[r2SCAN+U] Ba₂AgWO₆ (I4/m) (remark: the magnetic order is undecided): highest magnetic moment on any atom = 0.35 μ_B, magnetisation μ_0M = 0.06 T, abs((N_↑ − N_↓)/(N_↑ + N_↓)) at E_F = 45 %, energy change from FM to the most stable non-FM ordering = 0.0 meV per magnetic atom
[HSE] calcium magnesium nitride (P3̄m1): V/N = 13.0 A^3/atom
[r²SCAN] ordered Sn₀.₂₅Ge₀.₇₅O₂ (Cmmm): V/N = 10.0 A^3/atom
[r2SCANh] K₁₆Ti₁₅OsS₄₀ (P1): net magnetic moment μ = 0.00 μB/atom
[HSE] HfAl₄C₄ (P6₃mc): computed direct gap E_g^dir = 1.40 eV, computed E_gap with SO coupling = 0.64 eV
[r2SCAN+rVV10] In3W4N6 (P-6m2): rigidity modulus = 101 GPa, Young's modulus = 261 GPa
[r2SCAN+D4] Ag₇RhC₃₂N₂₄ (P1): net magnetic moment μ = 0.00 μB/atom
[HSE] Na₁₂Li₃CuMg₄Mo₁₂O₄₈ (R3̄): computed direct gap E_g^dir = 2.69 eV, computed E_gap with SO coupling = 2.66 eV
[r²SCAN] LiPr₂Ni₂ (P4/mbm): V/N = 21.9 A^3/atom
[r2SCAN+rVV10] Ba₆PtBi₂(031) (Immm) (remark: perhaps lowered by a distortion): surface formation energy = 0.41 J/m^2
[optB86b-vdW] Na2C13(BH4) (P3): density = 1.91 g cm⁻³, energy relative to the most stable decomposition products = 18 meV atom⁻¹, N(E_F) = 0.07 per eV per atom
[DD-r2SCANH with spin-orbit coupling] GeSi₅C₆ (P3m1): computed electronic band gap = 2.93 eV
[HSE] Sn12Ge2IrTaO32 (Fmmm): net magnetic moment μ = 0.00 μB/atom
[r²SCAN] K2V2O5 (Pbam): computed electronic band gap = 0.00 eV
[BEEF-vdW] Ir₂BeSi (Fm3̄m): E_f = -0.63 eV atom⁻¹
[r2SCAN+rVV10] Ta₂W₃Re₂Al₂ (I4/mmm): V/N = 15.5 A^3/atom
[HSE] Sr₂AgAlAs₂Se (P2/m): computed electronic band gap = 1.15 eV
[HSE] Ra₂Ba₂CuAsS₃ (P6₃/mmc): computed electronic band gap = 1.20 eV
[HSE] Ba₃Ca₄H₁₂BrCl (P6̄): computed electronic band gap = 3.84 eV
[r²SCAN] Na₂MgO₂ (Immm): bulk elastic modulus = 64 GPa
[r²SCAN] LiMgCd₃InO₆ (Fdd2): density = 6.83 g cm⁻³, energy relative to the most stable decomposition products = 38 meV atom⁻¹, E_coh = 3.89 eV atom⁻¹
[r²SCAN] ScFe₆Sn₅Ge (P6̄m2): density = 8.09 g cm⁻³, energy relative to the most stable decomposition products = 60 meV atom⁻¹, E_coh = 4.10 eV atom⁻¹, N(E_F) = 0.42 per eV per atom
[HSE06+D3] TlIn₃O₄(OH)₄ (P1̄): V/N = 10.0 A^3/atom
[r²SCAN] CaAu₃Si (P4/nmm): density = 10.74 g cm⁻³, energy relative to the most stable decomposition products = 5 meV atom⁻¹, E_coh = 3.96 eV atom⁻¹, N(E_F) = 0.41 per eV per atom
[an optimally tuned hybrid with spin-orbit coupling] CsY2CuSe4 (Cmcm): computed electronic band gap = 2.30 eV
[r2SCAN+rVV10] ZnIn₂SnN₄(210) (Pmn2₁): surface formation energy = 1.69 J/m^2
[r²SCAN] V₁₉S₃₆ (P1): density = 3.51 g cm⁻³, E_coh = 4.61 eV atom⁻¹, N(E_F) = 0.101 per eV per atom
[r²SCAN] FeNi3Si8 (Pm-3m): rigidity modulus = 83 GPa, Young's modulus = 217 GPa
[r²SCAN] RbZrTi4NbSi10As2 (Pmm2): V/N = 16.7 A^3/atom
[r²SCAN] Zr₃Fe₄Ge₂Si₂ (Immm): E_f = -0.58 eV atom⁻¹
[r²SCAN] ordered Ba₄Ga₂Hf₀.₅Ti₀.₅TeO₁₂ (R3̄m): computed electronic band gap = 3.55 eV
[HSE] HfSi₃S₈ (P2₁): computed direct gap E_g^dir = 2.35 eV, computed E_gap with SO coupling = 2.34 eV